Computed values

r2SCAN with HSE06 band edges run on Cd2ZnO3 (Imm2), interstitial Zn, in the growth that favours it most (remark: further charges may be stable) finished: formation energy with Fermi level at valence band top (charge +2) = -2.11 eV, formation energy with Fermi level at valence band top (charge +1) = -0.90 eV, formation energy with Fermi level at valence band top (charge 0) = 0.35 eV